r²SCAN+rVV10 run on Ti5Bi4 [I4/m] finished: crystal density = 8.44 g/cm^3, energy relative to competing phases = -10 meV/atom, atomization energy per atom = 4.13 eV atom⁻¹, density of states at the Fermi energy = 0.57 per eV per atom